Calculated properties

Formula & Space group & System & Functional & Result \\
\hline
(001) V$_2$Pd$_5$ surface & C2/c & 3.5 Å thick & PBEsol+DMFT & calculated band gap 0.0 eV \\
ZrSnS$_4$ & Pmc2$_1$ & sheet, 2-layer stack & HISS & conduction band minimum below the vacuum level 6.1 eV \\